First-principles data

crystal; symmetry; method; shear modulus [GPa]; Young's modulus [GPa]
KLiBa2Th4CO3F12; Cmmm; r²SCAN+rVV10; 51; 131